Simulation summary

With RPBE//rev-vdW-DF2, we obtain for decomposition of adsorbed CCHCH(O)CCC to adsorbed CCCCHO and adsorbed CHC on the Ru(10-11) surface an activation barrier from the adsorbed reactant of 0.71 eV.

Calculations on the reaction RhCl(CO)* → RhCl* + CO* on Rh(111) precovered with 4.0 I per nm² (1.01 nm² cell) with optB88-vdW//rev-vdW-DF2 (remark: the same calculation in rev-vdW-DF2 missed its lab check on clean surfaces' barriers; the barrier may be too high, as the path starts above the reactants' lowest state; the saddle has no imaginary mode on a rigid slab) yield an activation barrier from the adsorbed reactant of 0.72 eV, a reverse activation barrier from the separately adsorbed products of 0.50 eV and an energy of the transition state less that on the clean surface, both relative to the gas of 0.44 eV.

With r2SCAN+rVV10//rev-vdW-DF2, we obtain for the reaction Mo((CH3)3CN)2(N(CH3)2)* → Mo((CH3)3CN)(N(CH3)2)* + (CH3)3CN* on Mo(321) (remark: the same calculation in rev-vdW-DF2 missed its lab check) an activation barrier from the adsorbed reactant of 0.46 eV.

Calculations on the reaction COH* → CO* + H* on Ir(111) with r2SCAN+rVV10//rev-vdW-DF2 (remark: the same calculation in rev-vdW-DF2 missed its lab check) yield an activation barrier from the adsorbed reactant of 1.15 eV.

With rev-vdW-DF2, we obtain for splitting of chemisorbed CH3CHCHC into adsorbed CH2CHCHC and a hydrogen adatom on Si-terminated C54-type TiSi2(111) (remark: this method missed its lab check; the surface itself rearranges) an activation barrier from the adsorbed reactant of 1.24 eV.

With rev-vdW-DF2, we obtain for the elementary step CH3NC(CH3)NCH* → CH2NC(CH3)NCH* + H* at the Al/Co-terminated (110) surface of CoAl (remark: this method missed its lab check) an activation barrier from the adsorbed reactant of 0.72 eV.

With RPBE//rev-vdW-DF2, we obtain for the reaction Mo((CH3)3CN)(NH)* → Mo((CH3)3CN)* + NH* on Mo/N-terminated β-Mo2N(001) (remark: the program warned about an electronic state) an activation barrier from the adsorbed reactant of 1.63 eV.

Calculations on the reaction H2* → 2 H* on Cu(111) with RPBE//rev-vdW-DF2 yield an activation barrier from the adsorbed reactant of 0.75 eV and an energy of the transition state relative to the gas-phase reactant of 0.77 eV.

Calculations on the reaction Co(acac)* → Co(CH3C(O)CHC(CH2)O)* + H* on Co(0001) (acac: acetylacetonate) with RPBE//rev-vdW-DF2 yield an activation barrier from the adsorbed reactant of 0.32 eV.

With optB88-vdW//rev-vdW-DF2, we obtain for the elementary step CH3CCH* → CH3CC* + H* on the Ru/Si-terminated (110) surface of RuSi in the CsCl structure type (remark: the same calculation in rev-vdW-DF2 missed its lab check) an activation barrier from the adsorbed reactant of 0.99 eV and an energy of the transition state relative to the gas-phase reactant of -0.70 eV.

With r2SCAN+rVV10//rev-vdW-DF2, we obtain for the reaction SiHF3* → SiHF2* + F* on Si-terminated MnP-type RhSi(011) (axes b < a < c) (remark: the same calculation in rev-vdW-DF2 missed its lab check; only an estimate, as no saddle converged; the top lies below the separated reactants or products) an activation barrier from the adsorbed reactant of -0.10 eV and an energy of the transition state relative to the gas-phase reactant of -0.40 eV.

Calculations on Al–F bond cleavage in Al(N(CH3)2)F2* yielding Al(N(CH3)2)F* and F* on the Al/Rh termination of RhAl(110) with rev-vdW-DF2 (remark: this method missed its lab check) yield an activation barrier from the adsorbed reactant of 0.78 eV and an energy of the transition state relative to the gas-phase reactant of -1.64 eV.

With r2SCAN+rVV10//rev-vdW-DF2, we obtain for the reaction Mo(N(CH3)2)4* → Mo(N(CH3)2)3* + N(CH3)2* on Si-terminated tetragonal MoSi2(112) (remark: the same calculation in rev-vdW-DF2 missed its lab check; the path may rise further; the barrier may be too low, as DFT didn't follow the whole path; only an estimate, as no saddle converged) an activation barrier from the adsorbed reactant of 0.39 eV and an energy of the transition state relative to the gas-phase reactant of -1.50 eV.

Calculations on the elementary step CH3CH(CH3)NH* → CH3CH(CH3)N* + H* at the Al/Ni-terminated (110) surface of NiAl with rev-vdW-DF2 (remark: this method missed its lab check) yield an activation barrier from the adsorbed reactant of 0.88 eV.

With r2SCAN+rVV10//rev-vdW-DF2, we obtain for the reaction W(CH3NCH2)* → W* + CH3NCH2* on W(110) (remark: the same calculation in rev-vdW-DF2 missed its lab check) an activation barrier from the adsorbed reactant of 0.64 eV.

With rev-vdW-DF2, we obtain for the reaction Ir(EtCp)(cod)* → Ir(cyclo[CH2CH2CHCHCH2CHCHCH])(EtCp)* + H* on Al/Ir-terminated IrAl(110) (cod: 1,5-cyclooctadiene) (remark: this method missed its lab check) an activation barrier from the adsorbed reactant of 0.48 eV and an energy of the transition state relative to the gas-phase reactant of -0.49 eV.